| Formula | Space group | Functional | Result |
|---|---|---|---|
| ScHfIr4Si2 | Amm2 | DFT (r2SCAN) | Ir–Si nearest-neighbor distance 2.43 Å; Hf–Si nearest-neighbor distance 2.71 Å; Sc–Si nearest-neighbor distance 2.73 Å |
| RhNi3Mg2 | #166 | DFT (r2SCAN) | mean atomic volume 13.5 Å^3/atom |
| C14H20O3S | #5 | r2SCAN+rVV10 shifted to the HSE06 gap | direct absorption edge (α = 1 μm⁻¹) 5.18 eV; calculated absorption onset relative to the band gap 0.10 eV; direct absorption edge (α = 10 μm⁻¹) 5.58 eV; optical absorption coefficient for vertical transitions at a wavelength of 589 nm 0.00 per μm; photovoltaic efficiency limit of a 0.5 μm film from direct optical transitions 0.0 % |
| Al3LaO6 | #15 | DFT (r2SCAN) | O 2p electron count per atom (filled states) 5.1; band center ε_2p − E_VBM of occupied O states -2.06 eV |